| compound | space group | method | mixing energy relative to In₄AsSb₃ and In₄PSb₃ in the Amm2 structure [meV per atom] |
|---|---|---|---|
| ordered InAs₀.₁₂₅P₀.₁₂₅Sb₀.₇₅ | Imm2, No. 44 | GGA-PBE | 0.182 |